First-principles data

PBEsol on rescaled r²SCAN geometries predicts that an isolated 3.1 nm thick (111) slab of copper in Fm-3m, no. 225 (15 layers of atoms, upper face decorated with ordered hydrogen adatoms (9 nm⁻²), J ∥ [1-21], T = 300 K) (remark: not checked against measurements) has a width-normalised ballistic conductance for a chemical potential shift of -0.2 eV of 37.2 G₀/nm, a width-normalised ballistic conductance for a chemical potential shift of -0.1 eV of 36.5 G₀/nm, a width-normalised ballistic conductance for a chemical potential shift of +0.1 eV of 34.8 G₀/nm and a width-normalised ballistic conductance for a chemical potential shift of +0.2 eV of 34.4 G₀/nm. r²SCAN+rVV10 predicts that substitutionally doped TiO2 (α-PbO2 prototype, 8 formula units) with P occupying 2 of the Ti sites and N occupying 2 of the O sites (stress-free P21 structure, lowest-energy arrangement identified) (remark: not checked against measurements; the α-PbO2-type cell is probably only metastable; the α-PbO2-type cell's phonons weren't tested) has an average bond length d_av of Ti of 1.916 angstrom, a Ti effective coordination number of 4.8, an average bond length d_av of P of 1.566 angstrom and a P effective coordination number of 4.